First-principles data

We ran r2SCAN on Ca2Fe3O7 (P21) and found that its bulk modulus B is 91 GPa.
When Mn8ScTi3 (No. 160) is calculated with r2SCAN, the bulk modulus B is 37 GPa.
We ran r2SCAN on CuRh4 (No. 166) and found that its bulk modulus B is 253 GPa.
When antiperovskite Mn3NPt (No. 221) is calculated with r2SCAN, the bulk modulus B is 140 GPa.
We ran r2SCAN on AlB4Y (No. 191) and found that its bulk modulus B is 181 GPa.
We ran r2SCAN on GaIrScZn (No. 216) and found that its bulk modulus B is 145 GPa.
We ran r2SCAN+rVV10 on Ir2MgO12Si4 (No. 2) and found that its bulk modulus B is 79 GPa.
We ran r2SCAN on B29Ba5O4 (No. 5) and found that its bulk modulus B is 150 GPa.
We ran r2SCAN+rVV10 on B6F6N6NiTi (No. 149) and found that its bulk modulus B is 96 GPa.
We ran r2SCAN on AsFeNi (No. 129) and found that its bulk modulus B is 146 GPa.
We ran r2SCAN+U on MnO6Os2 (No. 136) and found that its bulk modulus B is 190 GPa.
We ran r2SCAN+U+rVV10 on CuO5Se2 (No. 15) and found that its bulk modulus B is 32 GPa.
We ran r2SCAN on Mn2NNaS (No. 99) and found that its bulk modulus B is 50 GPa.
We ran r2SCAN on IrRh4Zr (No. 65) and found that its bulk modulus B is 254 GPa.
When Fe4Be23B4 (R-3m) is calculated with r2SCAN, the bulk modulus B is 168 GPa.
We ran r2SCAN+rVV10 on Cl10K4ORe2 (No. 139) and found that its bulk modulus B is 21 GPa.
When 1T-HfTe2 is calculated with r2SCAN+D4, the bulk modulus B is 24 GPa.
We ran r2SCAN on C2N7NbTa2Zr6 (No. 160) and found that its bulk modulus B is 281 GPa.
We ran r2SCAN on Cu3Mn4Sn (No. 166) and found that its bulk modulus B is 100 GPa.
When AgBI4 (No. 82) is calculated with r2SCAN, the bulk modulus B is 11 GPa.
We ran r2SCAN+U on Ca4CoNi3O24Si8 (No. 3) and found that its bulk modulus B is 124 GPa.
We ran r2SCAN+U+rVV10 on Fe3In4MnO12 (No. 59) and found that its bulk modulus B is 190 GPa.
When O7Te3Tl2 (No. 2) is calculated with r2SCAN+rVV10, the bulk modulus B is 31 GPa.
We ran r2SCAN on Al2BFeIr4 (No. 38) and found that its bulk modulus B is 257 GPa.